DFT results

## iron(III) antimonate (FeSbO₄) (#65)
r2SCAN+U, with HSE06's ε∞ results
static ε_r: 14.8